DFT results

With BEEF-vdW, we obtain for VW3Ir4 in Imm2, No. 44 a formation energy of -0.2 eV per atom.

Calculations on V3B3C(001) in Cmcm, No. 63 (7.4 Å film) with PET-OMat-S (machine-learned potential) yield a surface energy of 3.4 J/m².